HSE06 run on BN in F-43m, #216, B vacancy, charge 0, spin 3/2, about Td symmetry, nucleus: B with 4 N at 1.56 Å, 2.88 Å from the atom with the most spin, mean of 12 alike finished: quadrupole coupling eQVzz/h of ¹¹B = 0.01 MHz, net spin on the atom (in its Voronoi cell) = -0.002 electrons, net p spin on the atom (in its PAW sphere) = -0.002 electrons